formula & symmetry & method & bulk modulus B [GPa] \\
\hline
Cu2Y3Si4 & C2/m & r²SCAN & 104 \\
BaCaAu2Ga2 & P-3m1 & r²SCAN & 57 \\
FeCo3Ga4 & P4/mmm & r²SCAN & 160 \\
AuCu2Sc8 & C2/m & r²SCAN & 69 \\